| Formula | Space group | Case | Functional | Workfunction [eV] | experiment |
|---|---|---|---|---|---|
| ScTaN2 | P63/mmc, No. 194 | (11-20)-oriented surface, slab thickness = 4.6 Å | PBEsol | 3.44 | - |
| SrAl | - | slab cut parallel to the (10-10) plane, around 12 angstroms thick, outermost aluminum swapped out for gallium | PBEsol | 2.78 | - |
| PtAg | R-3m, No. 166 | (10-11)-oriented surface, slab thickness = 4.8 Å | r²SCAN | 5.07 | - |
| HfCu2 | P6/mmm, No. 191 | (10-11)-oriented surface, slab thickness = 11.2 Å | HSE06 | 4.11 | - |
| TaNbCo | Fmmm, No. 69 | (110)-oriented surface, slab thickness = 6.4 Å | r²SCAN | 4.22 | - |
| NiAl5 | P-3m1, No. 164 | (10-10)-oriented surface, slab thickness = 9.8 Å | r²SCAN | 4.09 | - |
| Ba6Au2Al | Fmmm, No. 69 | (100)-oriented surface, slab thickness = 8.5 Å | HISS | 2.49 | - |
| Ti2CrCN2 | Immm | (010) surface, 8.3 Å film | optB88-vdW | 3.80 | - |
| Zr6B2CS3 | C2/m, No. 12 | (100)-oriented surface, slab thickness = 7.5 Å | r²SCAN+SOC | 3.59 | - |
| La2Sc | R32 | (10-10) surface, 3.6 Å film | PBEsol | 2.85 | - |
| CeGaO3 | Pnma | (001) surface, 5.4 Å film | PBEsol | 2.45 | - |
| AlB2-type ZrB2 | P6/mmm | (10-11) surface, 10.8 Å film | PBEsol | 4.17 | ZrB2 (P6/mmm): work function 3.67 eV (extrapolated to 0 K; increases linearly with temperature, thermionic emission) |